DFT results

| compound | symmetry | case | method | remark | result |
|---|---|---|---|---|---|
| monoclinic HfO2 | P21/c | Sr on Hf's site, net spin 0 μB at charge 0 and 1 μB at charge -1, in a metastable form at charge -1 | HISS | one charge is never the lowest (negative U); one vibration describes it poorly; such values missed their lab check | effective phonon energy (charge 0, along the 0/-1 configuration coordinate) 80 meV; Huang Rhys factor (charge -1, from the geometry of charge 0) 100; effective phonon energy (charge -1, along the 0/-1 configuration coordinate) 41 meV |
| InGaZnO4 | P2/m | point defect S_{O}, with its cations ordered, on the O site with 2 Ga + 2 Zn neighbours at a mean 1.99 Å, net spin 1 μB at charge +3 and 0 μB at charge +2, in a metastable form at charge +3 | r2SCAN | one charge is never the lowest (negative U); an unsure charge correction; one charge would lose its carrier to a band; such values missed their lab check | effective phonon energy (charge +3, along the +3/+2 configuration coordinate) 15 meV; relaxation energy (charge +2, from the geometry of charge +3) 0.76 eV; Huang Rhys factor (charge +2, from the geometry of charge +3) 31; effective phonon energy (charge +2, along the +3/+2 configuration coordinate) 18 meV; emission width at 0 K (electron capture at charge +3) 0.39 eV |